DFT results

monoclinic HfO₂, nitrogen–silicon defect pair (NO–SiHf), charge +2, spin 1/2, on the O site with 3 Hf at a mean 2.08 Å, about C1 symmetry, nucleus: O with 1 Si at 1.71 Å and 2 Hf at 2.15 to 2.19 Å, 2.38 Å from the atom with the most spin by DFT-HSE06 → ¹⁷O A_iso -23.9 MHz, electron–nuclear dipolar coupling constant T for ¹⁷O (A∥ = A_iso + 2T) -6.86 MHz, ¹⁷O quadrupole coupling constant -3.82 MHz, electric field gradient asymmetry parameter 0.28, Voronoi atomic spin population ρ 0.040 electrons, s-orbital spin population in the atom's PAW sphere 0.003 electrons